Calculated properties

| Formula | Space group | System | Theory | Remark | Result |
|---|---|---|---|---|---|
| Cs2KRhCl6 | Fm-3m, cubic | - | r²SCAN | - | cell length a 10.65 angstrom |
| alpha-Ge3N4 | - | Co substituting for Ge (site 1 of 2), 1 in 12 | r²SCAN | - | cell length a 8.221 angstrom; lattice parameter c 5.958 angstrom; ⟨d_NN⟩ (dopant site, 4-fold coordination) 1.867 angstrom; ΔV/V (per-atom volumes) 0.585 % |
| kesterite MgCu2SnSe4 | - | - | r²SCAN | - | cell length a 5.758 angstrom; lattice parameter c 11.59 angstrom |
| SrIrGe2 | C2/c, monoclinic | Na substituting for Sr, 1 in 8 | r²SCAN | - | cell length a 4.516 angstrom; b lattice parameter 17.41 angstrom; lattice parameter c 4.298 angstrom; ⟨d_NN⟩ (dopant site, 15-fold coordination) 3.357 angstrom; ΔV/V (per-atom volumes) -0.819 % |
| SrCaPb | Pnma, orthorhombic | Ga substituting for Pb, 1 in 8 | r²SCAN | - | cell length a 8.408 angstrom; b lattice parameter 5.226 angstrom; lattice parameter c 9.654 angstrom; ⟨d_NN⟩ (dopant site, 9-fold coordination) 3.427 angstrom; ΔV/V (per-atom volumes) -1.048 % |
| CaC6 | P63/mmc, hexagonal | - | r²SCAN | - | cell length a 4.326 angstrom; lattice parameter c 8.976 angstrom |
| CrIrAl2 | Fm-3m, cubic | - | r²SCAN | - | cell length a 6.036 angstrom |
| Cu2CdGeS2Se2 | C2, monoclinic | Hg substituting for Cd, 1 in 4 | r²SCAN | - | cell length a 12.09 angstrom; b lattice parameter 5.632 angstrom; lattice parameter c 5.644 angstrom; ⟨d_NN⟩ (dopant site, 4-fold coordination) 2.625 angstrom; ΔV/V (per-atom volumes) 0.148 % |
| ScHfSn | - | (100)-oriented film, about 8 Å thick ({110} on the underlying tetragonal axes) | GGA-PBEsol | - | cell length a 4.184 angstrom; b lattice parameter 7.750 angstrom; ⟨d_NN⟩ 2.927 angstrom; thickness between the outermost atoms 6.426 angstrom |
| YRu2Ga2B | P4/mmm | Mn substituting for Ru, 1 in 8 | r²SCAN | - | cell length a 4.141 angstrom; lattice parameter c 5.396 angstrom; ⟨d_NN⟩ (dopant site, 2-fold coordination) 2.005 angstrom; ΔV/V (per-atom volumes) -1.095 % |
| Fe4CoAl5 | P4/mmm | Mn substituting for Co, 1 in 4 | GGA-PBEsol | - | cell length a 2.852 angstrom; lattice parameter c 14.18 angstrom; ⟨d_NN⟩ (dopant site, 8-fold coordination) 2.516 angstrom; ΔV/V (per-atom volumes) 0.610 % |
| SrSnS2F | P4/nmm, tetragonal | - | r²SCAN | - | cell length a 3.905 angstrom; lattice parameter c 14.07 angstrom |
| inverse perovskite Ti3InN | - | As substituting for Ti, 1 in 24 | r²SCAN | - | cell length a 4.196 angstrom; ⟨d_NN⟩ (dopant site, 2-fold coordination) 2.195 angstrom; ΔV/V (per-atom volumes) 1.049 % |
| HfZr4C2N3 | I4mm, tetragonal | - | r²SCAN | - | cell length a 3.267 angstrom; lattice parameter c 23.16 angstrom |
| NiBiF5 | C2/c, monoclinic | - | HSE | not the ground state | cell length a 9.170 angstrom; b lattice parameter 6.669 angstrom; lattice parameter c 7.748 angstrom |
| GaAl3PSb3 | Amm2, orthorhombic | Se substituting for P, 16.7% Se | r²SCAN | - | cell length a 4.266 angstrom; b lattice parameter 8.483 angstrom; lattice parameter c 11.98 angstrom; ⟨d_NN⟩ (dopant site, 4-fold coordination) 2.642 angstrom; ΔV/V (per-atom volumes) 0.903 % |